First-principles data

crystal; symmetry; case; theory; result
Rb2ZrAs2; P-4m2; -; r²SCAN; ion-clamped dielectric constant 7.67
Sn2P2S6; R-3; (01-15) surface; r²SCAN+rVV10; surface energy 0.21 J m-2
CuMgO2; Cmme; -; r²SCAN+U; K_0 165 GPa
Hf4Te3Se5; R3m; -; r²SCAN; E_form -1.33 eV/atom
Sc2CuN; P4/mmm; -; r²SCAN; theoretical E_gap 0.00 eV
Li6Zn2Ta5Sb5O30; P1; -; r²SCAN; K_0 154 GPa
K2NaTeSe2Cl; Amm2; (131) surface; r²SCAN+rVV10; surface energy 0.38 J m-2
AgPdAuSiSe4; Iba2; -; rev-vdW-DF2; net magnetization 0.00 Bohr magnetons per atom